DFT results

Q: What does r2SCAN+rVV10 give for the reaction Sr(py)* + 2 F* → Sr vacancy + SrF2(py)(g) (py = pyridine) at a top Sr atom (originally bonded to 7 F) on SrF2(111) (1.29 nm² cell) (remark: not checked against measurements)?
A: The E_des of the etch product is 6.45 eV.